Computed values

Formula	Symmetry	Case	Functional	Remark	Substitution energy E$_{sub}$ [eV]
In$_3$GaSe$_3$S	P3m1	Hg$_{Ga}$, 1-in-4 replacement	PBE+D3	doubtful: it includes the strain energy of another functional's geometry	1.1